Formula  Symmetry  Case  Method  Remark  Result
rhombohedral YOF  R-3m  interstitial N, with the pure elements as reservoirs  r²SCAN with HSE06 band edges  a lower state may be missing; not checked against measurements  formation energy with the Fermi level at midgap 4.24 eV; favored charge state for the Fermi level at the gap center -1 e
2H-Se₂W  P6₃/mmc  Ag at an interstitial site (Agᵢ), chemical potentials referenced to the elemental phases  rev-vdW-DF2 with HSE06 band edges  a lower state may be missing; not checked against measurements  formation energy with the Fermi level at midgap 2.15 eV; favored charge state for the Fermi level at the gap center 1 e
ZrSiO4  I41/amd  P on Zr's site, with the pure elements as reservoirs  r²SCAN with HSE06 band edges  not checked against measurements  formation energy with the Fermi level at midgap 10.24 eV; favored charge state for the Fermi level at the gap center -1 e
ZnTe  F-43m  Ge on Zn's site, with the pure elements as reservoirs  r²SCAN+rVV10 with HSE06 band edges  not checked against measurements  formation energy with the Fermi level at midgap 2.13 eV; favored charge state for the Fermi level at the gap center 0.00 e
alpha-GeTe  R3m  substitutional vanadium on the Ge site, chemical potentials referenced to the elemental phases  hybrid DFT (HSE06)  a hybrid suits this metal reservoir poorly; not checked against measurements  formation energy with the Fermi level at midgap -1.57 eV; favored charge state for the Fermi level at the gap center 0.00 e; E_form at the VBM (q = 0) -1.57 eV
CN₄Si₂  Aea2  substitutional P on the N site (P(N)), Wyckoff site 8b, CN = 1 (C), d_avg = 1.21 Å, elemental reservoirs  hybrid DFT (HSE06)  not checked against measurements  formation energy with the Fermi level at midgap 2.71 eV; favored charge state for the Fermi level at the gap center 0.00 e; E_form at the VBM (q = +2) 0.47 eV; E_form at the VBM (q = +1) 1.51 eV; E_form at the VBM (q = 0) 2.71 eV
zinc-blende AsGa  -  substitutional N on the As site (N(As)), chemical potentials referenced to the elemental phases  rev-vdW-DF2 with HSE06 band edges  not checked against measurements  formation energy with the Fermi level at midgap 0.90 eV; favored charge state for the Fermi level at the gap center 0.00 e
zeta-Nb₂O₅  -  substitutional W on the Nb site (W(Nb)), chemical potentials referenced to the elemental phases  r²SCAN with HSE06 band edges  not checked against measurements  formation energy with the Fermi level at midgap 1.04 eV; favored charge state for the Fermi level at the gap center 1 e
wurtzite BeO  P63mc  Ge on Be's site, with the pure elements as reservoirs  r²SCAN with HSE06 band edges  an unsure finite-size correction; not checked against measurements  formation energy with the Fermi level at midgap 8.04 eV; favored charge state for the Fermi level at the gap center 2 e
molybdenite (MoS₂)  P6₃/mmc  substitutional Sr on the Mo site (Sr(Mo)), chemical potentials referenced to the elemental phases  rev-vdW-DF2 with HSE06 band edges  a lower state may be missing; not checked against measurements  formation energy with the Fermi level at midgap 4.20 eV; favored charge state for the Fermi level at the gap center -1 e
zinc-blende GeSi  -  substitutional Na on the Ge site (Na(Ge)), chemical potentials referenced to the elemental phases  r²SCAN with HSE06 band edges  not converged with the cell's size; not checked against measurements  formation energy with the Fermi level at midgap 4.04 eV; favored charge state for the Fermi level at the gap center -1 e
monoclinic ZrO2  P21/c  Ti on Zr's site, with the pure elements as reservoirs  hybrid DFT (HSE06)  a hybrid suits this metal reservoir poorly; not checked against measurements  formation energy with the Fermi level at midgap 1.76 eV; favored charge state for the Fermi level at the gap center 0.00 e; E_form at the VBM (q = 0) 1.76 eV; E_form at the VBM (q = -1) 5.51 eV; E_form at the VBM (q = -2) 10.66 eV